DFT results

According to GGA-PBEsol, the (110) surface of K2HgO2 [I4/mmm] (8.3 Å film) has an electron affinity of 1.96 eV.
At the r²SCAN level, a (001) slab of monoclinic InGaO3 [C2/m, #12] (17.9 Å thick film) shows an electron affinity of 5.83 eV.
At the LDA level, a sheet of CdI2-type MgI2 [P-3m1] (3 layers) shows an electron affinity of 3.03 eV.
According to GGA-PBEsol, a (11-20) slab of trigonal In2AlSb2As [P3m1, #156] (8.9 Å thick film) has an electron affinity of 3.97 eV.
According to HSE06@PBE, an atomically thin sheet of 3R-gallium monoselenide (3-layer) has an electron affinity of 3.69 eV. As measured, GaSe (phase not stated) has an electron affinity of 3.35 eV.
According to GGA-PBE, a (100) slab of tetragonal strontium hafnium oxide (11.4 Å thick film) has an electron affinity of 2.13 eV.
According to GGA-PBE, a (110) slab of zinc-blende indium monophosphide (16.9 Å thick film) has an electron affinity of 4.28 eV. Experiment gives it an electron affinity of 4.38 eV (single crystal, (110) face, photoelectric threshold minus gap).
According to rSCAN, a slab cut parallel to the (11-20) plane of InGaN2 (thickness t ≈ 8 Å (ordered-cell indices), Al substitution at the outermost In sites) has an electron affinity of 4.44 eV.
At the r²SCAN level, an atomically thin sheet of rhombohedral In2SeS [R3m, #160] (layer number N = 1) (remark: doubtful) shows an electron affinity of 4.21 eV.
According to GGA-PBEsol, an atomically thin sheet of WS2 (tungsten(IV) sulfide) has an electron affinity of 3.92 eV.
At the GGA-PBEsol level, a (010) slab of monoclinic HfZrO4 (hafnium zirconate) [P2_1/m, #11] (3.6 Å thick film) shows an electron affinity of 2.54 eV.
At the r²SCAN level, a (001) slab of scheelite-type yttrium orthoarsenate (11.1 Å thick film) shows an electron affinity of 3.15 eV.